{"formula": "A15 Ta3Sb", "xc": "DFT-r2SCAN", "formation energy [eV per atom]": -0.16}
{"formula": "Y2Ni4GeP3", "sg": "P-4m2, no. 115", "xc": "DFT-r2SCAN", "field gradient Vzz (Y) [×10²¹ V/m²]": 2.33, "field gradient's asymmetry (Y)": 0.90, "field gradient Vzz (Ge) [×10²¹ V/m²]": -13.5, "field gradient's asymmetry (Ge)": 0.00, "quadrupole coupling size (Ge) [MHz]": 63.9, "highest NQR line (Ge) [MHz]": 10.7}
{"formula": "TaNi6Zn5", "sg": "Cmmm", "xc": "DFT-r2SCAN", "width of hyperbolic range [eV]": 0.00, "mean interband ε2 from 800 to 2500 nm": 34}
{"formula": "La3MgCu3", "sg": "Cmcm", "xc": "DFT-r2SCAN", "states at the Fermi level per eV per atom of its element (La 5d)": 1.21, "states at the Fermi level per eV per atom of its element (La 4f)": 0.12, "states at the Fermi level per eV per atom of its element (Cu 3d)": 0.092}
{"formula": "Li2Sc2ZrS6", "sg": "C2/m, no. 12", "xc": "DFT-r2SCAN", "volume [Å³ per atom]": 19.7}
{"formula": "Rb3AuPb4", "sg": "Pmmn, no. 59", "xc": "DFT-r2SCAN", "formation energy [eV per atom]": -0.37}
{"formula": "Mg3In12Bi", "sg": "P4/mmm, no. 123", "xc": "DFT-r2SCAN", "resistivity times mean free path along worst axis [×10⁻¹⁶ Ω m²]": 14.1}
{"formula": "La2AlSi", "sg": "Pmc21, no. 26", "xc": "DFT-r2SCAN", "nearest neighbours (Al–Si) [Å]": 2.58, "nearest neighbours (La–Si) [Å]": 3.23, "nearest neighbours (La–Al) [Å]": 3.24}
{"formula": "niobium dioxide", "sg": "C2/m, no. 12", "xc": "DFT-r2SCAN", "interband ε2 (0.5 eV)": 13, "interband ε2 (0.75 eV)": 8.6, "interband ε2 (1 eV)": 5.5, "interband ε2 (1.25 eV)": 4.9, "interband ε2 (1.5 eV)": 5.6, "interband ε2 (2 eV)": 5.7}
{"formula": "Pb4Zn2Si3O11(SO4)", "sg": "P21", "xc": "DFT-r2SCAN", "nearest neighbours (S–O) [Å]": 1.46, "nearest neighbours (Si–O) [Å]": 1.61, "nearest neighbours (Zn–O) [Å]": 1.92, "nearest neighbours (Pb–O) [Å]": 2.30}
{"formula": "BaLaF5", "sg": "P4/mmm, no. 123", "xc": "DFT-r2SCAN", "energy above hull [meV/atom]": 29, "cohesive energy [eV/atom]": 5.83, "density [g/cm³]": 5.66}
{"formula": "YCuGa", "sg": "P-6m2, no. 187", "xc": "DFT-r2SCAN", "reflectance (450 nm) [%]": 33, "reflectance (550 nm) [%]": 57, "reflectance (633 nm) [%]": 60, "reflectance (650 nm) [%]": 60}
{"formula": "C9H4N2O4Pb", "sg": "P21/c, no. 14", "xc": "r2SCAN+rVV10", "electron mass within layers [m_e]": 7.4, "electron density of states mass [m_e]": 12, "effective density of conduction states at 300 K [per cm³]": 1.1e+21, "distance to the next conduction band [eV]": 0.00, "hole mass [m_e]": 3.5, "hole mass within layers [m_e]": 2.3}
{"formula": "Ti6FeGe2", "sg": "P-62m, no. 189", "xc": "DFT-r2SCAN", "magnetic moment [μB per atom]": 0.00}
{"formula": "Pb2PtPuO6", "sg": "C2/m", "xc": "r2SCAN+U", "electrons per atom (filled shells, Pb 6s)": 1.8, "band centre from the Fermi level (filled shells, Pb 6s) [eV]": -6.43, "electrons per atom (filled shells, Pb 6p)": 0.9, "band centre from the Fermi level (filled shells, Pb 6p) [eV]": -4.03, "electrons per atom (filled shells, Pt 5d)": 8.0, "band centre from the Fermi level (filled shells, Pt 5d) [eV]": -2.85}
{"formula": "Rb2NaGaSb2", "sg": "Ibam, no. 72", "xc": "r2SCAN+rVV10", "electron density of states mass [m_e]": 1.8, "effective density of conduction states at 300 K [per cm³]": 6e+19, "distance to the next conduction band [eV]": 0.07, "hole mass [m_e]": 0.94, "hole density of states mass [m_e]": 2.5, "effective density of valence states at 300 K [per cm³]": 9.6e+19}
{"formula": "BaSrPdCu", "sg": "R3m, no. 160", "xc": "r2SCAN+rVV10", "interband ε2 (3 eV)": 6.3, "interband ε2 (5 eV)": 2.7}
{"formula": "C18H11ClN2S", "sg": "P-1", "xc": "r2SCAN+rVV10", "mean Bader basin volume (C) [Å³]": 10.4, "mean Bader basin volume (H) [Å³]": 6.5, "mean Bader basin volume (N) [Å³]": 19.1, "mean Bader basin volume (S) [Å³]": 26.6, "mean Bader basin volume (Cl) [Å³]": 30.1}
{"formula": "Ti5Ge2Sb2", "sg": "Cmce, no. 64", "xc": "DFT-r2SCAN", "quadrupole coupling size (Sb) [MHz]": 114, "highest NQR line (Sb) [MHz]": 31.7}
{"formula": "Nd3Au3Bi4", "sg": "I-43d, no. 220", "xc": "r2SCAN+rVV10", "bulk modulus [GPa]": 78}
{"formula": "Ba2PdPoO6", "sg": "Fm-3m, no. 225", "xc": "DFT-HSE06", "computed band gap [eV]": 0.72}
{"formula": "CsV2SbO8", "sg": "P-3, no. 147", "xc": "r2SCAN shifted to the HSE06 gap", "refractive index at 589 nm (across c)": 1.85, "refractive index at 589 nm (along c)": 1.94}
{"formula": "gold(I) sulfide", "sg": "Cmcm, no. 63", "xc": "DFT-r2SCAN", "electron mass (along a) [m_e]": 0.10, "electron mass (along c) [m_e]": 0.44, "electron mass (along b) [m_e]": 0.75}
{"formula": "Ba3Rh7Zn2", "sg": "R-3m, no. 166", "xc": "DFT-r2SCAN", "unscreened plasma energy of free electrons [eV]": 2.92, "least unscreened plasma energy over polarisations [eV]": 1.61, "lowest plasmon [eV]": 11.16, "plasmonic quality −ε1/ε2 at 633 nm": 0.24, "sunlight absorbed by an opaque piece [%]": 39, "daylight through a 10 nm film [%]": 24}
{"formula": "RhSnS4", "sg": "C2/m, no. 12", "xc": "r2SCAN+rVV10", "nearest neighbours (Rh–S) [Å]": 2.36, "nearest neighbours (Sn–S) [Å]": 2.56}
{"formula": "SbAsTeSe2", "sg": "R3m, no. 160", "case": "121Sb Mössbauer spectrum", "xc": "r2SCAN+rVV10", "isomer shift against InSb (Sb) [mm/s]": -7.12, "quadrupole coupling (Sb) [mm/s]": 0.04, "field gradient Vzz (Sb) [×10²¹ V/m²]": -0.083, "field gradient's asymmetry (Sb)": 0.00}
{"formula": "AgSbSBr2", "sg": "Cmcm, no. 63", "xc": "DFT-HSE06", "computed least direct gap [eV]": 1.13, "computed band gap with spin-orbit coupling [eV]": 1.08, "computed least direct gap with spin-orbit coupling [eV]": 1.08}
{"formula": "Pu2SeS2", "sg": "Immm, no. 71", "xc": "r2SCAN+rVV10 shifted to the HSE06 gap", "refractive index at long wavelengths": 2.48, "electronic permittivity": 6.16, "refractive index at 589 nm": 2.92, "birefringence at long wavelengths": 0.157, "birefringence at 589 nm": 0.321, "onset of direct absorption at 1 per μm [eV]": 1.99}
{"formula": "LaTiOsO6", "sg": "P312, no. 149", "xc": "DFT-r2SCAN", "mean spins with what they induce (Os) [μB]": 3}
{"formula": "Ni2PtCu2Ga2", "sg": "C2/m, no. 12", "xc": "DFT-r2SCAN", "colour CIELAB (L*)": 81, "colour CIELAB (a*)": -1, "colour CIELAB (b*)": 5, "colour CIELAB (C*)": 5}
{"formula": "C8H6F3IO6S", "sg": "P-1, no. 2", "xc": "r2SCAN+rVV10", "computed band gap [eV]": 3.51}
{"formula": "HfNb2Fe", "sg": "Cmcm, no. 63", "xc": "DFT-r2SCAN", "formation energy [eV per atom]": 0.05}